DFT results

crystal & symmetry & functional & formation energy [eV per atom] \\
\hline
NaInAsH & P6₃mc & r2SCAN meta-GGA & -0.38 \\